{"formula": "corundum (Al2O3)", "case": "substitutional C on the Al site (C_Al), charge 0, spin 1/2, about C3 symmetry, nucleus: Al with 6 O at 1.76 to 2.19 Å, 2.95 Å from the atom with the most spin, mean of 3 alike", "xc": "r²SCAN on HSE06 geometries", "remark": "the sign means little, as η is near 1", "aluminum-27 nuclear quadrupole coupling eQV_zz/h [MHz]": -7.87}
{"formula": "2H-AlN", "case": "vacancy–O defect pair (V_N–O_N), charge +1, spin 1/2, about Cs symmetry, nucleus: Al with 3 N at 1.87 to 1.90 Å, 3.1 Å from the atom with the most spin, mean of 2 alike", "xc": "r²SCAN on HSE06 geometries", "aluminum-27 nuclear quadrupole coupling eQV_zz/h [MHz]": 8.85, "atomic spin population (Voronoi partitioning) [electrons]": 0.145}